Within r²SCAN+rVV10, the coincidence interface of B20 CoSi(001) with two sheets of graphene (cell matching 4:15, misorientation 15°, strain on graphene 0.8%/-3%) (remark: an idealized interface; the interface was relaxed in a higher electronic state) is found to have a smallest cross-interface Co-C distance of 3.15 Å and a smallest cross-interface Si-C distance of 3.19 Å.